crystal; space group; case; method; result
Ag₂BeGeTe₃Se; P1, #1; +1.5% isotropic strain within the (001) plane; DFT (PBEsol); "energy relative to the unstrained structure 2.021 meV atom⁻¹; mean in-plane stress (negative in compression) 0.806 GPa"
ordered Ta₀.₅Nb₀.₅Co₃Al₂; I4/mmm, #139; -2.25% isotropic strain within the (001) plane; MACE-MPA-0 (machine-learned potential); "energy relative to the unstrained structure 11.28 meV atom⁻¹; mean in-plane stress (negative in compression) -6.497 GPa"
ordered In₀.₂₅Al₀.₇₅N; P3m1, #156; under uniaxial strain of +3% in the [0001] direction, other dimensions fixed; PET-MAD-S 1.6 (machine-learned potential); "energy relative to the unstrained structure 11.59 meV atom⁻¹; longitudinal stress in uniaxial tension (+) or compression (−) 10.47 GPa"
LaLuCu2O2Se2; P4mm; +2% biaxial strain in the (100) plane, other dimensions held; DFT (PBEsol); "energy relative to the unstrained structure 8.040 meV atom⁻¹; mean in-plane stress (negative in compression) 3.757 GPa"
ordered In₀.₅Ga₀.₂₅Al₀.₂₅N; P4̄2m, #111; -3% isotropic strain within the (001) plane; r2SCAN meta-GGA; "energy relative to the unstrained structure 16.82 meV atom⁻¹; mean in-plane stress (negative in compression) -6.939 GPa"
Cs2GeCl5Br; I4mm; +0.8% uniaxial strain along [110]; r2SCAN meta-GGA; "energy relative to the unstrained structure 0.082 meV atom⁻¹; longitudinal stress in uniaxial tension (+) or compression (−) 0.105 GPa"
BAl₂N₃; Cc, #9; +1% isotropic strain within the (100) plane; PET-MAD-S 1.6 (machine-learned potential); "energy relative to the unstrained structure 3.081 meV atom⁻¹; mean in-plane stress (negative in compression) 5.539 GPa"
ZnTe; F-43m; +1.5% shear strain between [001] and [110]; optB88-vdW; "energy relative to the unstrained structure 0.613 meV atom⁻¹; shear stress component 0.407 GPa"